| formula | symmetry | theory | result |
|---|---|---|---|
| hexagonal CrRu$_{3}$ | P6$_{3}$/mmc | r²SCAN | electrons per atom (filled shells, Cr 3d) 4.9; band centre from the Fermi level (filled shells, Cr 3d) -2.13 eV; electrons per atom (filled shells, Ru 4d) 7.2; band centre from the Fermi level (filled shells, Ru 4d) -2.91 eV |
| monoclinic TiW$_{3}$P$_{4}$ | Pm | r²SCAN | electrons per atom (filled shells, Ti 3d) 3.0; band centre from the Fermi level (filled shells, Ti 3d) -2.62 eV; electrons per atom (filled shells, W 5d) 5.2; band centre from the Fermi level (filled shells, W 5d) -3.53 eV; electrons per atom (filled shells, P 3p) 3.6; band centre from the Fermi level (filled shells, P 3p) -4.81 eV |
| Th2Hg3Sn3 | Pmmm | r²SCAN | electrons per atom (filled shells, Th 6d) 3.2; band centre from the Fermi level (filled shells, Th 6d) -2.68 eV; electrons per atom (filled shells, Th 5f) 0.5; band centre from the Fermi level (filled shells, Th 5f) -1.37 eV; electrons per atom (filled shells, Hg 5d) 9.9; band centre from the Fermi level (filled shells, Hg 5d) -7.59 eV |
| monoclinic Rb$_{2}$PbUTe$_{4}$ | P2/m | r²SCAN+rVV10 | electrons per atom (filled shells, U 5f) 2.9; band centre from the valence band top (filled shells, U 5f) -0.71 eV; electrons per atom (filled shells, Te 5s) 1.7; band centre from the valence band top (filled shells, Te 5s) -10.34 eV; electrons per atom (filled shells, Te 5p) 4.6; band centre from the valence band top (filled shells, Te 5p) -1.84 eV |
| tetragonal Ti$_{2}$Pt$_{2}$Cu$_{2}$InAl | P-4m2 | r²SCAN | electrons per atom (filled shells, Ti 3d) 2.9; band centre from the Fermi level (filled shells, Ti 3d) -2.24 eV; electrons per atom (filled shells, Pt 5d) 8.9; band centre from the Fermi level (filled shells, Pt 5d) -4.21 eV; electrons per atom (filled shells, Cu 3d) 9.7; band centre from the Fermi level (filled shells, Cu 3d) -3.27 eV |
| Sr3ZnSn2 | Pnma | r²SCAN | electrons per atom (filled shells, Zn 3d) 10; band centre from the Fermi level (filled shells, Zn 3d) -7.63 eV; electrons per atom (filled shells, Sn 5s) 1.7; band centre from the Fermi level (filled shells, Sn 5s) -7.05 eV; electrons per atom (filled shells, Sn 5p) 4.3; band centre from the Fermi level (filled shells, Sn 5p) -1.51 eV |
| monoclinic Pt$_{3}$Ga$_{5}$Ge | C2/c | r²SCAN | electrons per atom (filled shells, Ge 4s) 1.4; band centre from the Fermi level (filled shells, Ge 4s) -8.87 eV; electrons per atom (filled shells, Ge 4p) 2.6; band centre from the Fermi level (filled shells, Ge 4p) -3.95 eV |
| monoclinic C$_{4}$H$_{4}$BrN$_{2}$O$_{3}$Rb | P2$_{1}$/c | r²SCAN+rVV10 | electrons per atom (filled shells, N 2p) 3.9; band centre from the valence band top (filled shells, N 2p) -6.49 eV; electrons per atom (filled shells, H 1s) 0.6; band centre from the valence band top (filled shells, H 1s) -6.64 eV; electrons per atom (filled shells, Br 4p) 5.7; band centre from the valence band top (filled shells, Br 4p) -0.36 eV |